{"compound": "MoBr4 adsorbed on Si-terminated Mo3Si(110) precovered with 3.7 N(CH3)2 per nm²", "system": "1.35 nm² cell", "method": "RPBE//rev-vdW-DF2", "remark": "the same calculation in rev-vdW-DF2 missed its lab check on clean surfaces; the layer rearranges into a higher form than its reference, and a lower one may exist; it may split as it lands; the search may have missed a lower arrangement of the layer", "ΔΔE_ads vs. clean surface (positive = weaker binding) [eV]": 2.60}
{"compound": "a-InGaZnO4 cooled at a rate of 3 × 10¹² K/s", "system": "Ga atom (bonded to 5 O; 3.64 Å from the defect) at interstitial H (charge +1; as a hydroxyl; nearest metals Ga at 2.4 Å, Zn at 2.5 Å, In at 2.9 Å, Zn at 3.0 Å and Ga at 3.3 Å)", "method": "r²SCAN", "remark": "such values missed their lab check; a learned potential made the glass; the sign means little, as η is near 1", "gallium-71 quadrupolar coupling C_Q [MHz]": -16.9, "EFG tensor asymmetry": 0.94}
{"compound": "Ir on Ta's site in amorphous Ta50N32O18", "system": "mean over sites", "method": "r²SCAN", "remark": "not checked against measurements; a learned potential made the glass; only 1 site gave a value; sites were chosen for an easy hop of the host's atom", "vacancy-assisted diffusion activation energy measured from the Ta self-diffusion value (difference of migration barriers, less the binding to the vacancy) [eV]": 0.04}
{"compound": "reaction AlCpI* → AlI* + (Cp)* on Al/Rh-terminated RhAl(110)", "method": "harmonic transition-state theory on rev-vdW-DF2", "remark": "this method missed its lab check on barriers; an adsorbate's ring lies on the surface, and has nearly left its metal", "log10 of the forward rate constant in s⁻¹ at 200 °C": 10.3, "log10 of the forward rate constant in s⁻¹ at 300 °C": 10.9, "log10 of the forward rate constant in s⁻¹ at 400 °C": 11.3}
{"compound": "α-Al2O3", "space_group": "No. 167", "system": "substitutional silicon on the aluminum site neighboring substitutional silicon on the aluminum site, charge -1, spin 1/2, about C3 symmetry, nucleus: O with 1 Si at 1.79 Å and 3 Al at 1.85 to 2.03 Å, 1.79 Å from the atom with the most spin, mean of 3 alike", "method": "HSE", "remark": "this charge is never the stable one", "integrated p spin density inside the atomic PAW sphere [electrons]": 0.049}
{"compound": "AlOs", "space_group": "No. 221", "system": "freestanding (111) thin film (t = 1.82 nm), 21 atomic layers, Al-terminated on both sides, T = 300 K, transport along [10-1], projected onto atomic spheres", "method": "r²SCAN", "layer-resolved ballistic conductance fraction (layer 1 from the top, Al plane) [%]": 1.3, "layer-resolved ballistic conductance fraction (layer 2 from the top, Os plane) [%]": 10.7, "layer-resolved ballistic conductance fraction (layer 3 from the top, Al plane) [%]": 0.4, "layer-resolved ballistic conductance fraction (layer 4 from the top, Os plane) [%]": 9.3, "layer-resolved ballistic conductance fraction (layer 5 from the top, Al plane) [%]": 0.3, "layer-resolved ballistic conductance fraction (layer 6 from the top, Os plane) [%]": 9.6}
{"compound": "Si(100)-(2×1):F with one F per dimer Si atom", "system": "one impact of a neutral 50 eV Ar atom, incident 55° off normal, on a line 1.84 Å from F 1.5 Å above the top and 1.23 Å from F 1.5 Å above the top, slab at 0 K, depth measured down from the highest host atom, negative above it", "method": "r2SCAN molecular dynamics", "remark": "one trajectory, not a mean", "depth of the projectile at t = 26.2 fs [Å]": -1.84, "depth of the projectile at t = 30.5 fs [Å]": -1.50, "depth of the projectile at t = 42.4 fs [Å]": -0.56, "depth of the projectile at t = 53.2 fs [Å]": 0.11, "depth of the projectile at t = 107.4 fs [Å]": 0.58, "depth of the projectile at t = 257 fs [Å]": -1.22}
{"compound": "AlH(CH3)2* → Al(CH3)2* + H* on NiAl(110), Al/Ni termination, 2.4 OCH(CH3)CH2NMe2 per nm² precoverage", "system": "1.64 nm² cell, dmap: 1-dimethylamino-2-propoxide", "method": "harmonic transition-state theory on RPBE//rev-vdW-DF2", "remark": "the layer rearranges into a higher form than its reference, and a lower one may exist; the layer rearranges into a lower form than its reference; the layer has a lower arrangement that the search missed; only an estimate, as no saddle converged", "log10 of the reverse rate coefficient in s⁻¹ per surface site at 300 °C, for unit coverages of the reacting species": 5.0}
{"compound": "amorphous In-Ga-Zn oxide (In:Ga:Zn = 2:1:2)", "system": "O atom (bonded to 2 In, 1 Ga and 1 Zn; 2.79 Å from the defect) at an O vacancy holding two H (charge 0; as two H on metals; the missing O was bonded to 2 In and 1 Zn; nearest metals Zn at 2.0 Å, In at 2.1 Å, Zn at 2.9 Å, In at 3.1 Å and Zn at 3.4 Å)", "method": "HSE06 on r2SCAN geometries", "remark": "such values missed their lab check; a learned potential made the glass; includes a lasting rearrangement of the glass", "¹⁷O quadrupole coupling constant (C_Q) [MHz]": -2.29}
{"compound": "loss of one H atom from adsorbed H2O to the Ir(211) surface, leaving OH* and H*, at a fluorine precoverage of 14.6 atoms per nm²", "system": "simulation cell of 1.09 nm² in the surface plane", "method": "rev-vdW-DF2", "remark": "not checked against measurements; the layer rearranges into a lower form than its reference; the layer rearranges into a higher form than its reference, and a lower one may exist; the layer has a lower arrangement that the search missed", "reaction energy with each species adsorbed separately [eV]": 1.83}
{"compound": "Os", "space_group": "No. 194", "system": "freestanding (0001) thin film (t = 0.65 nm), 3 atomic layers thick, top surface covered by an ordered nitrogen overlayer at 7.7 atoms nm⁻²", "method": "PBEsol on rescaled r2SCAN geometries", "N(E_F) per atom of the conductor [states/(eV atom)]": 0.881}
{"compound": "bare β-Si3N4(0001)", "system": "F atom (in F4Mo; bonded to Mo; F-Mo 1.83 Å; one of 2 alike) of reacted MoF6 (split into F3Mo (on N) and 3 × F (on Si)), coverage 0.67 per nm²", "method": "HSE06 ΔSCF on r2SCAN+rVV10 geometries", "remark": "not checked against measurements; the surface is metastable, as it has a lower form; other products may be lower; less sure, as electrons probably drifted into a level that the hole pulls down", "ΔBE(F 1s) vs. F bonded to Mo in MoF6(g) [eV]": -1.97}
{"compound": "amorphous Ga2O3", "system": "Ga atom (bonded to 5 O; 3.82 Å from the defect) at interstitial H (charge -1; as a hydroxyl; nearest metals Ga at 2.4 Å, Ga at 2.4 Å, Ga at 2.5 Å, Ga at 3.0 Å and Ga at 3.2 Å)", "method": "r²SCAN", "remark": "such values missed their lab check; a learned potential made the glass; metals trap two of the electrons", "gallium-71 quadrupolar coupling C_Q [MHz]": 21.7, "EFG tensor asymmetry": 0.82}
{"compound": "AlN", "system": "substitutional boron on the aluminum site neighboring the hydrogen interstitial, charge 0, spin 1/2, about Cs symmetry, nucleus: Al with 4 N at 1.89 to 1.96 Å, 3.28 Å from the atom with the most spin", "method": "r2SCAN on HSE06 geometries", "remark": "this charge is never the stable one", "²⁷Al C_Q [MHz]": -3.14, "local spin population from Voronoi analysis [electrons]": 0.021}
{"compound": "elementary step SiFCH3* → CH3* + SiF* over (Ni,Si)-terminated NiSi(010) indexed with b < a < c", "method": "r2SCAN+rVV10//rev-vdW-DF2", "remark": "not checked against measurements", "reaction energy with each species adsorbed separately [eV]": -0.41}
{"compound": "2L GaS in the parallel AbbA BccB structure", "system": "compressed along the stacking direction at 8 GPa, stacking written bottom first, anions in caps", "method": "rev-vdW-DF2", "remark": "not checked against measurements", "vertical separation between the closest atomic planes of neighboring layers [Å]": 2.499, "electrostatic potential jump from the vacuum below to the vacuum above [mV]": -44.2, "rigid-layer shear (C) mode frequency [cm⁻¹]": 37.4, "layer-breathing mode (LBM) frequency for rigid layers [cm⁻¹]": 66.8, "avg. ESP at upper-layer atoms minus avg. ESP at lower-layer atoms [mV]": -42.9}
{"compound": "amorphous In-Ga oxide (In:Ga = 1:1)", "system": "In atom (neighbours O at 2.13, 2.15, 2.18 and 2.31 Å; H at 1.78 Å; nearest metal Ga at 3.18 Å; 1.78 Å from the defect) at an O vacancy holding one H (charge -1; as H on metal; the missing O was bonded to 2 In and 2 Ga; nearest metals Ga at 2.3 Å, In at 2.3 Å, Ga at 2.5 Å, In at 2.7 Å and Ga at 2.8 Å)", "method": "LAK ΔSCF on r2SCAN geometries", "remark": "not checked against measurements; a learned potential made the glass; it may ionize in a larger cell; metals trap two of the electrons, and in HSE06 such forms are almost never as stable as charge +1; without the cell's charged background, about 0.2 eV higher per unit of positive charge", "ΔBE(In 3d) relative to the In mean in the defect-free film [eV]": -0.09}
{"compound": "amorphous phase of In-Ga-Zn-O with 1:3:6 cation stoichiometry", "system": "O atom (neighbours Zn at 1.96 Å (which has 3 O), Zn at 2.05 Å (4 O), In at 2.19 Å (5 O), In at 2.26 Å (5 O); 2.94 Å from the defect) at an O vacancy holding one H (charge 0; as H on metal; the missing O was bonded to 1 Ga and 3 Zn; nearest metals Zn at 1.5 Å, Zn at 1.9 Å, Zn at 2.3 Å, Ga at 2.5 Å and In at 3.6 Å)", "method": "HSE06 on r2SCAN geometries", "remark": "a learned potential made the glass; it may ionize in a larger cell; this form is never the stable one in HSE06", "s contribution to the local spin moment in the PAW sphere [electrons]": 0.005, "p component of the local spin magnetization in the PAW sphere [electrons]": 0.038}
{"compound": "ZrHfO4", "space_group": "No. 7", "system": "substitutional manganese on the hafnium site, polar orthorhombic phase, Hf and Zr in alternate (001) planes, charge -2, spin 5/2, about C1 symmetry, nucleus: Zr with 7 O at 2.06 to 2.26 Å, 3.43 Å from the atom with the most spin", "method": "HSE", "remark": "hardly checked against measurements for such a metal; the isotropic part is numerically unsure by about 3 MHz; the isotropic part lacks core polarization", "zirconium-91 principal hyperfine coupling (smallest in magnitude) [MHz]": -0.09, "⁹¹Zr principal hyperfine coupling constant of intermediate magnitude [MHz]": -0.12, "zirconium-91 principal hyperfine coupling (largest in magnitude) [MHz]": -0.62}
{"compound": "the gas-phase abstraction Co(Me-amd)2 + CH3 → Co(CH3NC(CH2)NCH3)(Me-amd) + CH4", "system": "Me-amd: N,N'-dimethylacetamidinate", "method": "ωB97X-D3(BJ)", "new C–H bond length in the second product [Å]": 1.10, "Mayer bond order between the newly bonded C and H atoms in the second product": 1.00, "Hirshfeld atomic charge of C in the second reaction product [e]": -0.17}
{"compound": "monoclinic ZrO2", "system": "substitutional magnesium on the zirconium site neighboring substitutional yttrium on the zirconium site, charge 0, spin 1/2, about C1 symmetry, nucleus: O with 1 O at 1.32 Å, 1 Mg at 2.30 Å and 1 Zr at 2.32 Å, with the most spin", "method": "HSE", "¹⁷O A-tensor eigenvalue of smallest magnitude [MHz]": 39.0, "¹⁷O principal hyperfine coupling constant (middle by magnitude) [MHz]": 42.5, "oxygen-17 hyperfine interaction tensor eigenvalue farthest from zero [MHz]": -207, "core-polarization contribution to the ¹⁷O isotropic hyperfine coupling constant [MHz]": 67.8}
{"compound": "Ti(C6H6)2 adsorbed on the Si-terminated C54-TiSi2(111) surface precovered with 8.8 Si atoms/nm²", "system": "simulation cell of 1.82 nm² in the surface plane", "method": "r2SCAN+rVV10//rev-vdW-DF2", "remark": "the same calculation in rev-vdW-DF2 missed its lab check on clean surfaces; the search may have missed a lower arrangement of the layer", "adsorption energy E_ads (negative = bound) [eV]": -2.25, "ΔΔE_ads vs. clean surface (positive = weaker binding) [eV]": -1.09}
{"compound": "4H-SiC", "space_group": "P63mc", "system": "C on Si's site next to Cl on C's site, on the hexagonal site of C and the quasi-cubic site of Si, net spin 1 μB at charge 0 and 0 μB at charge -1", "method": "HISS", "remark": "the same atoms are lower as another defect; depends on the cell's size; such barriers missed their lab check, and real ones can be far lower", "classical electron trapping barrier from configuration-coordinate potential energy curves, defect charge 0 before capture [eV]": 0.01, "Marcus barrier for electron capture in charge state 0 [eV]": 0.02}
{"compound": "solid Sr(diglyme)(C2H12B2N)2 (C2H12B2N has SMILES [BH3-][N+]([BH3-])(C)C)", "system": "molecular crystal, space group Pnma, 4 formula units per primitive cell, hypothetical packing copied from the Ca analogue", "method": "PBE0-D4//rev-vdW-DF2", "remark": "the same calculation in rev-vdW-DF2 missed its lab check on differences between like compounds", "electronic sublimation energy (no vibrational corrections) [kJ mol⁻¹]": 128.1, "latent heat of sublimation at 298 K, estimated by subtracting 2RT from the static energy [kJ mol⁻¹]": 123.1, "D4 vdW part of the vibrationless sublimation energy [kJ mol⁻¹]": 106.9}